DFT results

monoclinic zirconia, aluminum–carbon defect pair (Al_Zr–C_O), charge +2, spin 1/2, on the O site with 3 Zr at a mean 2.09 Å, about C1 symmetry, nucleus: Zr with 7 O at 2.08 to 2.30 Å, 3.21 Å from the atom with the most spin by HSE06 (remark: the isotropic part is numerically unsure by about 3 MHz; the isotropic part lacks core polarization) → ⁹¹Zr isotropic hyperfine coupling constant -23.0 MHz
HZO [Pc], silicon–tungsten defect pair (Si_Hf–W_Hf), polar orthorhombic phase, Hf and Zr in alternate (001) planes, charge -1, spin 3/2, about C1 symmetry, nucleus: Zr with 7 O at 2.06 to 2.30 Å, 3.34 Å from the atom with the most spin by PBEsol on HSE06 geometries (remark: hardly checked against measurements for such a metal; the isotropic part is numerically unsure by about 3 MHz; the isotropic part lacks core polarization) → ⁹¹Zr isotropic hyperfine coupling constant -7.19 MHz